ZB AsGa, oxygen interstitial (O_{i}), charge 0 / DFT-r2SCAN / Bader charge of As (mean over 2 atoms 3.6 Å from the defect's centre) -0.67 e / Bader charge of Ga (mean over 2 atoms 3.6 Å from the defect's centre) 0.66 e / Bader charge of Ga (one atom 3.7 Å from the defect's centre) 0.68 e / Bader charge of As (one atom 4.1 Å from the defect's centre) -0.66 e / Bader charge of Ga (one atom 4.2 Å from the defect's centre) 0.67 e / Bader charge of As (one atom 4.3 Å from the defect's centre) -0.66 e
CuAu-I ordered In0.5Ga0.5As (P-4m2, no. 115), yttrium atom occupying a gallium lattice site (YGa), In and Ga in alternate (001) planes (the real alloy is mostly random), charge 0 / DFT-r2SCAN / Bader charge of As (mean over 4 atoms 2.7 Å from the defect's centre) -0.98 e / Bader charge of In (mean over 8 atoms 4.2 Å from the defect's centre) 0.70 e / Bader charge of Ga (mean over 4 atoms 4.3 Å from the defect's centre) 0.69 e